First-principles data

a dielectric-dependent hybrid+SOC run on Sr0.5Ca0.5HfO3/Sr0.5Pb0.5HfO3 grown on KNbO3(001) (remark: this method failed a lab check: barrier for electrons) finished: band offset CBM(Sr0.5Pb0.5HfO3) − CBM(Sr0.5Ca0.5HfO3) = -1.451 eV
r2SCAN meta-GGA run on Fe in place of Al or Ga at the interface of Al0.25Ga0.75N on GaN(0001), 2.85×10¹⁴ per cm² finished: energy at the Ga site in bulk Al0.25Ga0.75N relative to the main interface site = 0.00 eV
r2SCAN with HSE06 band edges run on CdCr/amorphous ZrO2 interface (remark: a learned potential made the glass; doubtful) finished: Schottky barrier to the valence band = 4.038 eV
dielectric-dependent PBE0 run on amorphous Y0.8Ga0.2O1.5 on 4H-SiC (remark: a learned potential made the glass) finished: theoretical insulator band gap = 5.535 eV
r2SCAN meta-GGA run on SiGe(100)/Ti3Rh5 interface finished: interfacial energy σ = 0.32 J/m^2
r2SCAN with HSE06 band edges run on diamond(100)/Mg5Ga2 interface (remark: this method failed its lab check) finished: Schottky barrier to the conduction band = 4.33 eV, Schottky barrier to the valence band = 0.96 eV
r2SCAN+rVV10 with HSE06 band edges run on TbMg(110) deposited on Sr2SnS4(100) (remark: this method failed a lab check: a barrier's change between two metals on one substrate; 4f levels left out) finished: Schottky barrier to the conduction band = 0.50 eV, Schottky barrier to the valence band = 3.08 eV
r2SCAN with hybrid band edges run on amorphous TaO1.52N0.65 on top of 4H-SiC (remark: a learned potential made the glass; this method failed a lab check: barrier for electrons) finished: band offset CBM(Ta1O1.52N0.65) − CBM(4H-SiC) = -0.28 eV
r2SCAN meta-GGA run on 4H-SiC(0001)/YPt2 interface finished: interfacial energy σ = 1.72 J/m^2
r2SCAN+rVV10 run on Nb2O5(100) with a TaN(11-20) (P-6m2) overlayer (remark: this method failed a lab check: work of separation) finished: work of separation W_sep = 3.96 J/m^2
r2SCAN+rVV10 run on Tl(0001) bonded to N-terminated antiperovskite-structured Ti3AlN(001) finished: work of separation W_sep = 1.19 J/m^2, interfacial work of adhesion (bounded above by 2γ of the metal) = 0.94 J/m^2, contact angle θ = 0 degrees, interfacial separation = 2.45 Å
r2SCAN+rVV10 with HSE06 band edges run on α-W(100) deposited on KGa3(112) (remark: this method failed a lab check: a barrier's change between two metals on one substrate) finished: Schottky barrier to the conduction band = 0.49 eV, Schottky barrier to the valence band = 0.03 eV
r2SCAN with HSE06 band edges run on crystalline AgRh on amorphous HfO2 (remark: a learned potential made the glass; doubtful) finished: Schottky barrier to the valence band = 3.113 eV
HSE06 hybrid DFT run on interstitially incorporated O at the TiSi2(010)/Si(001) interface, TiSi2 in the C54 phase, at a coverage of 1.35 × 10¹⁴ atoms cm⁻² (remark: an idealized interface; the same calculation in r2SCAN failed its lab check) finished: electron barrier change due to interface doping, Φ_Bn(doped) − Φ_Bn(clean) = -0.01 eV
dielectric-dependent PBE0 run on amorphous BGaO3 on top of GaN (remark: a learned potential made the glass) finished: theoretical insulator band gap = 6.940 eV
r2SCAN+rVV10 run on Nb5Te4(110) with an YPd3(100) overlayer finished: work of separation W_sep = 1.86 J/m^2, shortest film–substrate distance = 2.49 Å, work function of YPd3 minus that of Nb5Te4 = 0.88 eV